Calculated properties

Within HSE06 ΔSCF on r²SCAN+rVV10 geometries, a surface Ga atom (bonded to 5 O, and to O of the adsorbate; 1.8 Å below the adsorbate-free surface's top heavy atom) beside the adsorbed product of the step O-GaEt2* + N2O → O-GaEt(OEt)* + N2 (earlier: GaEt3 binds at O-H and loses Et as C2H6) on hydroxylated β-Ga2O3(010), with 5.8 terminal OH and 5.8 bridging OH per nm² (coverage 0.73 per nm²) (remark: its lab check passed, but had no case like this; the product may have lower forms) is found to have a Ga 2p3/2 relative binding energy (substrate line set to zero) of -0.15 eV.